Calculated properties

AgAl4 (R-3m), uniaxially strained by -3.6% along [1-100], zero transverse strain; PET-OMat-S (machine-learned potential); strain energy 8.021 meV per atom; stress along the uniaxial loading direction (positive for tension) -4.545 GPa
CrFeV2 (Fm-3m), strained +3% in shear between [110] and [001]; PET-OMAD-S (machine-learned potential); strain energy 2.458 meV per atom; τ_shear 2.274 GPa
AlGaS4Zn (I-4), (001) in-plane biaxial strain of +1.2%; MACE-MPA-0 (machine-learned potential); strain energy 1.046 meV per atom; mean in-plane stress (negative in compression) 0.645 GPa
Fe2Pt2V (C2/m), uniaxial strain ε = +1% along [010]; PET-OMat-S (machine-learned potential); strain energy 0.357 meV per atom; stress along the uniaxial loading direction (positive for tension) 0.876 GPa
CeCoGeH (P4/nmm), -2.4% biaxial strain in the (110) plane; PBEsol; strain energy 12.03 meV per atom; mean in-plane stress (negative in compression) -5.506 GPa
NiSi2 (Fm-3m), +1.5% biaxial strain in the (001) plane, other dimensions held; GFN1-xTB (tight binding); strain energy 3.891 meV per atom; mean in-plane stress (negative in compression) 2.643 GPa
PtSSe3Sn (P3m1), strained +2.25% in shear between [0001] and [11-20]; r2SCAN+D3(BJ); strain energy 0.441 meV per atom; τ_shear 0.274 GPa
SnTi2 (P63/mmc), (10-10) in-plane biaxial strain of +1.2%; HSE06; strain energy 4.084 meV per atom; mean in-plane stress (negative in compression) 2.912 GPa